First-principles data

| crystal | space group | system | theory | remark | result |
|---|---|---|---|---|---|
| HfZrSe2Te2 | C2/m, #12 | ε_biax = -0.8% in the (100) plane | HSE06+D3(BJ) | - | theoretical energy gap 0.00 eV |
| half-Heusler ZrCoAs | - | - | DFT (PBEsol) | - | incompressibility 168 GPa |
| calcium dioxide (CaO2) | C2/c, #15 | - | DFT (PBEsol) | without LO-TO splitting | maximum zone-center phonon frequency (no LO-TO splitting) 889 cm⁻¹ |
| InSb | P4/nmm | on the lattice of InBi | DFT-LDA | doubtful | D(E) averaged from about 0.2 eV below to about 0.2 eV above E_F 0.300 states/eV per atom; mean Fermi velocity ⟨v_F⟩ 5.500 10⁵ m/s |